At the ωB97M-V/SMD//B3LYP-D4 level, the aqueous cleavage of the Zr-O bond of ZrF3-OSi(OH)3 (a cluster model of a silicate of Zr) by HF2⁻ (3 further explicit waters, etchant at 1 mol/L, a path on which the metal first binds the new group) (remark: this method missed its lab check; the metal has fewer neighbors than in many solids, so may react far more easily than its film; the metal may hold too few waters; ωB97M-V's barriers on metals are below measured ones; forms with a further bridge, which can be much lower, were left out) shows an overall free-energy barrier ΔG‡ (25 °C, largest climb from the reactants or any earlier minimum) of 35.2 kJ mol⁻¹ and a decadic logarithm of the Eyring–Polanyi rate per bond in s⁻¹ at 25 °C with etchant at 1 mol dm⁻³ of 6.6.
At the r2SCAN+rVV10 level, the reaction Si-CH3 + CH3OH → Si-OCH3 + CH4 of one molecule with one Si-CH3 bond in organosilica glass (SiCOH) with equimolar CH3 and Si (model composition Si22C22O33H66) (at one 1.85 Å bond picked for a low transition state, with the attacked Si bonded to 2 O and 2 C, and the leaving C to 3 H and 1 Si at angles of 111°, 111° and 112° to the bond) (remark: not checked against measurements; the glass is a bond-switching model) shows an initial-state energy (molecule next to the bond) referenced to the free gas and the bare glass of -0.40 eV.
At the r2SCAN on r2SCAN+rVV10 geometries level, an O atom (bonded to C and Hf, and to Al of the surface) of intact adsorbed Hf(OiPr)4 on a-Al2O3 with OH coverage of 7.2 nm⁻² (coverage 0.45 per nm²) (remark: one small patch, and a learned potential made the glass; the surface is metastable, as it has a lower form) shows an O Bader charge (ground state) of -1.36 e, a Bader charge of O with the core hole (hole charge included) of -0.78 e and a core-hole-induced increase in the adsorbate's Bader electron count (overestimates CT) of 0.12.
According to HSE06, boron at an interstitial site in InAlP2 in P-4m2 (remark: a lower state may be missing; a charge may not be stable; this method missed its lab check) has a charge-state transition level (+/0) referenced to the VBM of 1.49 eV, a charge-state transition level (+/0) under the CBM of 0.78 eV, a charge-state transition level (0/−) referenced to the VBM of 1.67 eV and a charge-state transition level (0/−) under the CBM of 0.60 eV.
At the r2SCAN level, an O atom (bonded to 4 In; 3.84 Å from the defect) at an O vacancy (charge 0; the missing O was bonded to 2 In and 2 Zn; nearest metals In at 1.6 Å, In at 1.8 Å, Zn at 2.3 Å, Zn at 2.5 Å and Zn at 3.2 Å) in amorphous In-Ga-Zn oxide (In:Ga:Zn = 3:1:1) (remark: not checked against measurements; a learned potential made the glass; includes a lasting rearrangement of the glass; with the core hole its sign may differ) shows an O 1s XPS binding energy shift (initial-state approximation) referenced to the mean of all O sites in the defect-free film of 0.24 eV and an initial-state ΔBE(O 1s) vs. the same atom without the defect of -0.16 eV.
According to HSE06, zinc-site palladium in ZnSe (with the pure elements as reservoirs) (remark: a hybrid suits this metal reservoir poorly; not checked against measurements) has a formation energy with the Fermi level at midgap of 2.30 eV, a ground-state defect charge for EF − EV = Eg/2 of 0.00 e, a defect formation energy ΔHD,q (q = +1, EF = EV) of 2.00 eV, a defect formation energy ΔHD,q (q = 0, EF = EV) of 2.30 eV and a defect formation energy ΔHD,q (q = -1, EF = EV) of 3.59 eV.
At the HSE06 level, V_O in amorphous In-Ga-Mg-O (In:Ga:Mg = 1:1:1 at. ratio) (mean over 4 sites with 3 In + 1 Mg around the O site) (remark: a learned potential made the glass; probably too shallow; leaves out levels buried in the valence band) shows a filled Kohn-Sham defect level relative to the conduction band minimum, charge 0 of -1.38 eV.
According to r2SCAN+rVV10, initially adsorbate-free CoSi2(111) with an outermost Si-Co-Si trilayer, bearing 0.9 adsorbed Br atoms per nm² (1.10 nm² cell) has a number of cleaved back bonds in the supercell of 0.
At the rev-vdW-DF2 level, Ti(CH3)Cp adsorbed on Si/Ti-terminated C54-TiSi2(131) (axes a < b < c) shows a q_Bader(ads) of 0.22 e, a change in work function due to adsorption of one adsorbate per 1.11 nm² of -0.51 eV and a harmonic ν_max of the adsorbate of 3148 1/cm.
According to DD-PBE0 on HSE06 geometries, silicon-site phosphorus next to oxygen-site fluorine in HfSiO4 in I41/amd (charge -1, spin 1/2, about C1 symmetry, nucleus: P with 3 O at 1.66 to 1.78 Å and 1 Si at 2.45 Å, part of the defect and with the most spin) (remark: this charge is never the stable one; the isotropic part lacks core polarization) has an A_iso(³¹P) of 1766 MHz and an anisotropic part of the ³¹P hyperfine tensor, (A∥ − a_iso)/2 of 190 MHz.
According to r2SCAN on HSE06 geometries, Au on Si's site next to Sb on Si's site in diamond cubic Si in Fd-3m (charge -1, spin 1/2, about Cs symmetry, nucleus: Si with 3 Si at 2.32 to 2.37 Å and 1 Au at 2.37 Å, 2.37 Å from the atom with the most spin, mean of 2 alike) (remark: the isotropic part lacks core polarization) has an isotropic HFCC of ²⁹Si of -103 MHz and an axial component b of the ²⁹Si hyperfine tensor (A∥ = a + 2b) of -21.0 MHz.
At the PBEsol ΔSCF on r2SCAN+rVV10 geometries level, an O atom (in H2O, which has no bond to the surface; bonded to 2 H; accepting an H bond from N, donating an H bond to O) of reacted H2O2 (split into O (on Ti) and H2O (with no bond to the surface)) on TiN(111) with a full NH adlayer extending the nitrogen sublattice (coverage 1.08 per nm²) (remark: its lab check passed, but had no case like this; an idealized termination; other products may be lower; a charge-transfer final state, so the main line may lie higher) shows an O 1s binding energy (referenced to the Fermi level, calibrated to one measured line) of 533.03 eV.
According to ωB97M-V//ωB97X-D3(BJ), the gas-phase ligand exchange Ti(CH3)2Cp2 + BH3 → TiH(CH3)Cp2 + BH2CH3 (remark: not checked against measurements) has a singlet TS enthalpy relative to isolated reactants (T = 298 K) of -5.0 kJ mol⁻¹.
According to LAK on r2SCAN geometries, an O atom (bonded to 3 In and 1 Zn at 1.94 to 2.42 Å) in a-In-Zn-O (cation ratio In:Zn = 5:1) (defect-free, quenched sample 3) (remark: such values missed their lab check; a learned potential made the glass) has a ¹⁷O quadrupole coupling C_Q (eQV_zz/h) of -1.46 MHz.
According to rev-vdW-DF2, Al(CH3)2 adsorbed on Al-terminated γ-TiAl(110) precovered with 17.5 Al per nm² (1.37 nm² cell) (remark: this method missed its lab check on clean surfaces; an adsorbed state may be short-lived) has an E_form (ref. Al(s), CH4(g), H2(g)) of 0.79 eV and a change in E_ads with respect to the pristine surface (positive = less strongly bound) of 0.23 eV.
At the rev-vdW-DF2 level, atomic Cl adsorbed on Si-terminated tetragonal WSi2(112) precovered with 8.0 Cl per nm² (1.24 nm² cell) (remark: this method missed its lab check on clean surfaces; the surface itself rearranges; the layer rearranges into a lower form than its reference; the layer has a lower arrangement that the search missed; may include a further rebuilding of the surface) shows an energy of adsorption (negative = exothermic) of -2.95 eV.
According to r2SCAN+rVV10, Sb on B's site beside an adatom of H in free-standing monolayer h-BN has a charge state with the lowest formation energy at midgap EF of 0.00 e.
At the r2SCAN level, an O atom (bonded to 3 In and 1 Ga; 3.11 Å from the defect) at interstitial H (charge +1; as a hydroxyl; nearest metals In at 2.5 Å, In at 2.5 Å, Ga at 2.5 Å, Ga at 2.5 Å and In at 2.9 Å) in amorphous 2:1:1 indium-gallium-zinc oxide (remark: such values missed their lab check; a learned potential made the glass) shows a ¹⁷O quadrupole coupling C_Q (eQV_zz/h) of -2.61 MHz and a quadrupolar asymmetry of 0.43.
At the rev-vdW-DF2 level, the reaction IrCp(CO)2* → IrCp(CO)* + CO* on Ir(211) precovered with 7.7 NH per nm² (1.82 nm² cell) shows a d(Ir–C) at the transition state for the bond being cleaved of 2.45 Å, a modulus of the imaginary harmonic frequency of the transition structure on a rigid slab of 189 1/cm, a net Bader charge of the adsorbate at the transition state of -0.52 e and a change in forward activation energy on including zero-point energy of -0.04 eV.
At the r2SCAN+rVV10 on rev-vdW-DF2 geometries level, an ordered monolayer of the phosphonic acid C11H25O4P (R-PO(OH)2 → RPO3H* + ½ H2, R = 11-hydroxyundecyl) on (111) face of bare aluminum (4.15 molecules per nm², 2 per cell) (remark: not checked against measurements) shows a work function of the bare surface of 4.15 eV.
According to LAK on r2SCAN geometries, an In atom (with a share of the trapped electrons; neighbours O at 2.14, 2.18, 2.19 and 2.24 Å; nearest metal In at 3.04 Å; 4.88 Å from the defect) at interstitial H (charge -1; as a hydroxyl; nearest metals In at 2.3 Å, In at 2.7 Å, In at 2.7 Å, In at 2.8 Å and In at 3.1 Å) in amorphous In2O3 (remark: such values missed their lab check, which had only other elements; a learned potential made the glass; it may ionize in a larger cell; metals trap two of the electrons, and in HSE06 such forms are almost never as stable as charge +1; includes a lasting rearrangement of the glass) has a QCC C_Q for In-115 of 157 MHz and a quadrupolar asymmetry of 0.43.
At the r2SCAN level, an O vacancy with added H near the interface of amorphous Hf0.5Zr0.5O2 on amorphous SiO2 (0.3 Å into the amorphous Hf0.5Zr0.5O2 from interface 1) (remark: one site in one model; a lower structure may be missing; not checked against measurements) shows a binding energy Eb referenced to an isolated H atom, positive for a bound state, for the Fermi level at the middle of the amorphous Hf0.5Zr0.5O2 band gap of 2.97 eV.
At the DD-r2SCAN level, lithium at an interstitial site next to oxygen-site carbon in α-quartz SiO2 in P3221 (net spin 2 μB at charge +1 and 1 μB at charge 0, in a metastable form at charge 0) (remark: the pair isn't bound at some charges; such values missed their lab check) shows a full width at half maximum of the emission band at 0 K for electron capture at charge +1 of 0.73 eV and an emission linewidth at 0 K for hole capture by the 0 charge state of 0.72 eV.
According to G0W0@ωB97X-D3(BJ)//ωB97X-D3(BJ), gaseous InBr3(NCMe) (name: (acetonitrile)tribromoindium) (remark: not checked against measurements) has an electron binding energy of occupied level 14, numbered downward from the highest with degenerate levels taken together of 26.6 eV and an electron binding energy of occupied level 15, numbered downward from the highest with degenerate levels taken together of 30.7 eV.
According to rev-vdW-DF2, an ordered monolayer of the amine C4H11N (R-NH2 → RNH2*, R = butyl) on (110) face of bare copper (3.72 molecules per nm², 1 per cell) (remark: this kind of calculation missed its lab check; such tilts were far too large) has a tail tilt angle θ from the surface normal of 55 degrees.
According to RPBE on rescaled r2SCAN geometries, the Cl_Mo-H_i pair in Mo in Im-3m (108-site supercell, 3.29 Å apart, sharing 1 host neighbour, H beside 4 Mo) (remark: not checked against measurements) has a pair binding energy (positive when binding is favorable) of 0.035 eV.
At the r2SCAN ΔSCF on r2SCAN+rVV10 geometries level, a C atom (in a molecule with no bond to the surface; bonded to 3 H and C; one of 2 alike) of intact adsorbed Ru(EtCp)2 on (0001) face of beta-Si3N4 bearing 6.0 NH2 and 6.0 NH species per square nanometre (coverage 0.67 per nm²) (remark: not checked against measurements) shows a core-level C 1s binding-energy shift (relative to C bonded to 3 H and C in gaseous Ru(EtCp)2) of -1.17 eV, an initial-state part of the C 1s shift (relative to C bonded to 3 H and C in gaseous Ru(EtCp)2) of -0.29 eV and a final-state (screening) part of the C 1s shift (relative to C bonded to 3 H and C in gaseous Ru(EtCp)2) of -0.88 eV.
At the HSE06 level, hafnium-site titanium in o-HfO2 in Pca21 (charge +1, spin 1/2, about C1 symmetry, nucleus: O with 1 Ti at 1.89 Å and 2 Hf at 2.22 to 2.52 Å, 2.29 Å from the atom with the most spin) (remark: a lower, rearranged state exists; the electron may be partly the host's own) shows a ¹⁷O HFC principal value Aii (lowest in magnitude) of 14.9 MHz, a ¹⁷O principal hyperfine coupling constant (middle by magnitude) of 16.1 MHz, an oxygen-17 hyperfine interaction tensor eigenvalue farthest from zero of -164 MHz and a core-polarization contribution to the ¹⁷O isotropic hyperfine coupling constant of 52.6 MHz.
According to r2SCAN+rVV10, the band of the N-C stretch of CH3 bonded to N (mixed with the C-C stretch of CH3 bonded to C; the 3rd highest in wavenumber of 3 such; 3 modes per cell) at the reacting site after the step Hf(NEtMe)4 → Hf(NEtMe)3* + NEtMe* on clean (100) face of germanium with p(2×2)-ordered buckled dimers (1.3 nm² cell) (remark: the product may have lower forms) has a mean internuclear distance r of the bonds taking part in the stretch of 1.471 Å, a Cartesian harmonic force constant k coupling the two atoms along their bond of 17.8 eV/Å² and a contribution of the assigned motion to the band of 51 %.
At the r2SCAN level, indium-site silicon next to indium-site beryllium in InP (charge 0, Cs symmetry, atom: the defect's Be, with 4 P as neighbours) (remark: further local modes may be missing; the cell may be too small) shows an ωE (stiffest axis, all other atoms clamped) of 443 1/cm, an Einstein-oscillator wavenumber ν̃_E for one atom vibrating along its second-stiffest axis in an otherwise rigid lattice of 410 1/cm and a lowest vibrational wavenumber from the single-atom partial Hessian (all other atoms frozen) of 328 1/cm.
At the LDA level, polar orthorhombic (Pca21) HfO2 with Mg on 6.25% of the cation sites and Ta on 12.5% of the cation sites (stress-free, one quasi-random Hf26Ta4Mg2O64 cell, lowest unconstrained path found for polarization reversal in 32 formula units) (remark: not checked against measurements; the saddle is unconfirmed) shows a barrier height for polarization switching of 54.7 meV per formula unit.
According to HSE06, interstitial C in a stack of amorphous HfO2 and amorphous SiO2 between TiN(001) electrodes with 1.7 more O per nm² (in the electrode's outer plane at interface 1 (with the amorphous HfO2), 8.6×10¹³ per cm²) (remark: one site in one model; includes a wider rearrangement of the stack; not checked against measurements) has a formation energy at the electrode's Fermi level (against graphite) of 1.21 eV.